| Crystal | Symmetry | System | Method | Result |
|---|---|---|---|---|
| ordered Sc0.4Ga0.6N | Imm2 | with the lattice vectors of Sc2Al3N5 | TPSSh | calculated smallest direct gap 3.298 eV |
| K3ClBr2 | P-3m1 | - | HSE06 | formation energy -1.97 eV/atom |